First-principles data

crystal & system & theory & remark & thermochemical reaction threshold ΔE(0 K) [eV] \\
\hline
the gas-phase dissociative ionization e⁻ + Y(iPr-fmd)2 → Y(iPr-fmd)⁺ + iPr-fmd + 2 e⁻ & iPr-fmd: N,N'-diisopropylformamidinato & PBE0-D3(BJ)//ωB97X-D3(BJ) & not checked against measurements & 9.52 \\
gas-phase dissociative electron attachment e⁻ + WMe3 → WMe2 + CH3⁻ & - & r2SCAN-D4//ωB97X-D3(BJ) & not checked against measurements & 3.00 \\
gas-phase dissociative ionization e⁻ + AlH2Ph → AlH2 + Ph⁺ + 2 e⁻ & - & r2SCAN-D4//ωB97X-D3(BJ) & not checked against measurements & 11.90 \\
the gas-phase dissociative ionization e⁻ + TaH2F2 → TaH2F⁺ + F + 2 e⁻ & - & B2GP-PLYP-D3(BJ)//ωB97X-D3(BJ) & not checked against measurements & 14.55 \\
dissociative attachment process e + SiCl2(CO) → Cl + SiCl(CO)⁻ in the gas phase & - & ωB97M-V//ωB97X-D3(BJ) & not checked against measurements & 2.33 \\
gas-phase electron-impact dissociative ionization ScS + e⁻ → S⁺ + Sc + 2e⁻ & - & PBE0-D3(BJ)//ωB97X-D3(BJ) & not checked against measurements & 15.39 \\
electron-impact ion-pair formation from gas-phase Zr(GeH3)Cl3 yielding ZrCl3⁺ and GeH3⁻ & - & B2GP-PLYP-D3(BJ)//ωB97X-D3(BJ) & not checked against measurements & 8.78 \\
gas-phase dissociative electron attachment e⁻ + InH2(NMe2) → InH2 + NMe2⁻ & - & ωB97M-V//ωB97X-D3(BJ) & not checked against measurements & 2.23 \\
gas-phase dissociative electron attachment e⁻ + ZnMeCl → ZnMe⁻ + Cl & - & PBE0-D3(BJ)//ωB97X-D3(BJ) & not checked against measurements & 3.87 \\
gas-phase dissociative ionization e⁻ + GeMe3(CH2Ph) → GeMe2(CH2Ph) + CH3⁺ + 2 e⁻ & - & PBE0-D3(BJ)//ωB97X-D3(BJ) & not checked against measurements & 13.30 \\
electron-induced dipolar dissociation (DD) of an isolated Sc(NH2) molecule into Sc⁺ and [NH2]⁻ & - & PBE0-D3(BJ)//ωB97X-D3(BJ) & not checked against measurements & 9.43 \\
Rh⁻ + H channel of DEA to gaseous RhH & - & B2GP-PLYP-D3(BJ)//ωB97X-D3(BJ) & not checked against measurements; an atom's spin-orbit lowering may be too small & 1.79 \\
dissociative attachment process e + BaF2 → F + BaF⁻ in the gas phase & - & CCSD(T)//ωB97X-D3(BJ) & not checked against measurements & 5.15 \\
gas-phase dissociative electron attachment e⁻ + CuH(hfac) → CuH + hfac⁻ & hfac: hexafluoroacetylacetonato & PBE0-D3(BJ)//ωB97X-D3(BJ) & not checked against measurements & -1.15 \\
loss of O⁻ from Nb(O)H3 on gas-phase electron attachment to leave neutral NbH3 & - & ωB97M-V//ωB97X-D3(BJ) & not checked against measurements; unsure, as CCSD(T) disagrees; a structure keeps a stray imaginary mode & 6.30 \\
gas-phase dissociative electron attachment e⁻ + SnMe3(tBu) → SnMe2(tBu) + CH3⁻ & - & PBE0-D3(BJ)//ωB97X-D3(BJ) & not checked against measurements & 2.95 \\
loss of H⁻ from TiH4 on gas-phase electron attachment to leave neutral TiH3 & - & r2SCAN-D4//ωB97X-D3(BJ) & not checked against measurements & 1.76 \\
gas-phase dissociative ionization e⁻ + SnMe(SiH3) → Sn(SiH3) + CH3⁺ + 2 e⁻ & - & r2SCAN-D4//ωB97X-D3(BJ) & not checked against measurements & 12.22 \\
the gas-phase ion-pair formation e⁻ + C6HF5 → C6F5⁺ + H⁻ + e⁻ & parent molecule: pentafluorobenzene & PBE0-D3(BJ)//ωB97X-D3(BJ) & not checked against measurements; a ground state's spin is unsure & 13.85 \\
formation of the SnF(OH)⁺/F⁻ ion pair in electron collisions with free SnF2(OH) molecules & - & B2GP-PLYP-D3(BJ)//ωB97X-D3(BJ) & not checked against measurements & 9.53 \\
the gas-phase dissociative electron attachment e⁻ + HONO → N(OH)⁻ + O & parent molecule: nitrous acid & ωB97M-V//ωB97X-D3(BJ) & not checked against measurements & 5.65 \\
loss of Br⁻ from ZrClBr3 on gas-phase electron attachment to leave neutral ZrClBr2 & - & ωB97M-V//ωB97X-D3(BJ) & not checked against measurements & 0.84 \\
e + SbI2 → I + SbI+ + 2e (dissociative ionization, gas phase) & - & r2SCAN-D4//ωB97X-D3(BJ) & not checked against measurements & 10.13 \\
formation of the GeF3⁺/F⁻ ion pair in electron collisions with free GeF4 molecules & - & PBE0-D3(BJ)//ωB97X-D3(BJ) & not checked against measurements & 12.01 \\
process AsHBr2(g) + e⁻ → AsHBr(g) + Br⁺(g) + 2e⁻ & - & PBE0-D3(BJ)//ωB97X-D3(BJ) & not checked against measurements & 14.37 \\
gas-phase dissociative ionization e⁻ + Si(O)MeF → SiOF + CH3⁺ + 2 e⁻ & - & CCSD(T)//ωB97X-D3(BJ) & not checked against measurements & 13.58 \\
the gas-phase dissociative electron attachment e⁻ + GaMe2(iPr) → GaMe(iPr)⁻ + CH3 & - & ωB97M-V//ωB97X-D3(BJ) & not checked against measurements & 2.15 \\
gas-phase ion-pair formation e⁻ + Ru(Me-amd)(CO)2 → Ru(Me-amd)(CO)⁻ + CO⁺ + e⁻ & Me-amd: N,N'-dimethylacetamidinato & r2SCAN-D4//ωB97X-D3(BJ) & not checked against measurements & 15.33 \\
the gas-phase dissociative electron attachment e⁻ + SiH(NMe2)2 → SiH(NMe2) + NMe2⁻ & - & PBE0-D3(BJ)//ωB97X-D3(BJ) & not checked against measurements & 1.85 \\
e + GeClI → Cl + GeI+ + 2e (dissociative ionization, gas phase) & - & PBE0-D3(BJ)//ωB97X-D3(BJ) & not checked against measurements & 11.19 \\
the gas-phase dissociative electron attachment e⁻ + AgCl(PMe3) → Ag(PMe3)⁻ (as loosely held pieces) + Cl & - & r2SCAN-D4//ωB97X-D3(BJ) & not checked against measurements & 3.74 \\
gas-phase dissociative electron attachment e⁻ + Rh(allyl)2 → Rh(allyl) + allyl⁻ & - & B2GP-PLYP-D3(BJ)//ωB97X-D3(BJ) & not checked against measurements & 2.09 \\